Computed values

Within r2SCAN+rVV10, a surface Si atom (bonded to 3 Si, and to Mo of the adsorbate; 0.1 Å below the adsorbate-free surface's top heavy atom) beside the adsorbed product of the step Si-H* + MoO2Cl2 → Si-MoO2Cl* + HCl on Si(100)-(2×1), with one H on each dimer atom (coverage 0.85 per nm²) (remark: the product may have lower forms) is found to have a shortest bond length Si-Si of 2.36 Å, a longest bond length Si-Si of 2.41 Å and a bond length Si-Mo (to the adsorbate) of 2.55 Å.